Computed values

transition-state theory on HSE06-D3(BJ)//r²SCAN+rVV10 gives the reaction MoF6 → MoF5* + F* (opening one of the surface's Si-O bonds) on methylated a-SiO2 representing SiOCH, with surface densities of 2.8 nm⁻² for Si-CH3 and 1.4 nm⁻² for OH (1.45 nm² periodic slab, gas held at 10 Pa) (remark: r2SCAN+rVV10 missed its lab check on sticking probabilities; one patch of a glass that a learned potential made; the slab may have a lower form; with estimated vibrations) a log10 of the rate constant of the reaction from the adsorbed state in s⁻¹ (250 °C) of 0.2.
transition-state theory on optB88-vdW//r²SCAN+rVV10 predicts that the reaction Ru(tmm)(CO)3 → Ru(tmm)(CO)2* + CO (Ru(tmm)(CO)3 = tricarbonyl(trimethylenemethane)ruthenium) at a full inhibitor layer of butyltrihydroxysilane (bound by Si(nBu)(OH)3 + NH2* → SiC4H11O3* + NH3; 3.4 per nm²) on amorphous Si3N4 with 4.3 NH2 and 4.3 NH per nm² (1.16 nm² cell, gas at 10 Pa) (remark: not checked against measurements; from a constrained structure, not a true saddle; its edge-sharing tetrahedra may be unusually reactive; one patch of a glass that a learned potential made; the slab has a lower form; with estimated vibrations) has a log10 of the rate constant of the reaction from the adsorbed state in s⁻¹ (250 °C) of -30.5.